rev-vdW-DF2//r²SCAN+rVV10 run on m-ZrO2(001) with 7.5 bridging OH nm⁻², after Cl substitution of 5.6 OH nm⁻², surface unit cell of 1.07 nm² finished: shift of the vacuum level from the unmodified surface (against the potential deep in the slab) = 0.90 eV
rev-vdW-DF2//r²SCAN+rVV10 run on hydroxylated α-Al2O3(1-102), with 4.1 terminal OH and 4.1 bridging OH per nm², after replacing 5.8 OH per nm² by Cl, 1.22 nm² cell (remark: a rebuilt layer, which a real surface needn't reach; the starting surface has a lower form) finished: shift of the vacuum level from the unmodified surface (against the potential deep in the slab) = 1.54 eV
RPBE//r²SCAN+rVV10 run on amorphous Si2N2O with 1.7 NH2, 3.4 OH and 3.4 NH per nm², after adsorbing 5.1 HCl per nm², surface unit cell of 1.18 nm² (remark: a rebuilt layer, which a real surface needn't reach; one patch of a glass that a learned potential made; the starting surface has a lower form) finished: shift of the vacuum level from the unmodified surface (against the potential deep in the slab) = 1.08 eV
RPBE//r²SCAN+rVV10 run on reconstructed hydroxylated tetragonal SrTiO3(001), SrO-terminated, with OH bridging two Sr and lattice OH, after replacing 1.7 OH per nm² by F, surface unit cell of 1.21 nm² finished: shift of the vacuum level from the unmodified surface (against the potential deep in the slab) = 0.54 eV
r²SCAN+rVV10 run on β-Si3N4(10-10) with 4.5 NH2 and 4.5 NH per nm², after adsorbing 0.8 HF per nm², 1.32 nm² cell finished: shift of the vacuum level from the unmodified surface (against the potential deep in the slab) = -0.12 eV
HSE06//r²SCAN+rVV10 run on initially bare rutile GeO2(110), after replacing 3.7 O per nm² by 2 F each, 1.07 nm² cell (remark: sensitive to the slab's thickness) finished: shift of the vacuum level from the unmodified surface (against the potential deep in the slab) = 1.01 eV
rev-vdW-DF2//r²SCAN+rVV10 run on initially bare 4H-SiC(11-20), after adsorbing 11.2 HCl per nm², 1.07 nm² cell (remark: a rebuilt layer, which a real surface needn't reach; r2SCAN+rVV10 missed its lab check on level shifts) finished: shift of the vacuum level from the unmodified surface (against the potential deep in the slab) = 0.75 eV
r²SCAN+rVV10 run on Ge(110) with one H on every top Ge atom after H→Cl exchange of 4.4 per nm², surface unit cell of 1.36 nm² (remark: this method missed its lab check on level shifts) finished: shift of the vacuum level from the unmodified surface (against the potential deep in the slab) = 1.16 eV
r²SCAN+rVV10 run on AlN(0001) with a 3:4 F:top-layer Al ratio, after substitution of 2.0 N nm⁻² by 3 F apiece, surface unit cell of 1.00 nm² (remark: a rebuilt layer, which a real surface needn't reach; the polar slab has an unscreened field) finished: shift of the vacuum level from the unmodified surface (against the potential deep in the slab) = -0.44 eV
r²SCAN+rVV10 run on initially bare Si0.5Ge0.5(100), with buckled dimers (p(2×2)), after adsorbing 13.1 H per nm², 1.23 nm² cell (remark: a rebuilt layer, which a real surface needn't reach; one random arrangement of the alloy; this method missed its lab check on level shifts) finished: shift of the vacuum level from the unmodified surface (against the potential deep in the slab) = -0.31 eV
r²SCAN+rVV10 run on Cu2O(111) from a bare start, with 7.3 O per nm² substituted, each by 2 Cl, surface unit cell of 1.24 nm² (remark: a rebuilt layer, which a real surface needn't reach) finished: shift of the vacuum level from the unmodified surface (against the potential deep in the slab) = 1.31 eV
RPBE//r²SCAN+rVV10 run on GaN(0001) with a 3:4 F:top-layer Ga ratio, after substitution of 1.0 N nm⁻² by 3 F apiece, surface unit cell of 1.05 nm² (remark: a rebuilt layer, which a real surface needn't reach; the polar slab has an unscreened field) finished: shift of the vacuum level from the unmodified surface (against the potential deep in the slab) = -0.45 eV